Computed values

Q: What does r2SCAN meta-GGA give for a two-dimensional crystal of Ti2WSSe5?
A: The mixing enthalpy ΔH_mix with respect to Ti3SSe5 and W3SSe5 in the same 2D structure is 45.91 meV atom⁻¹.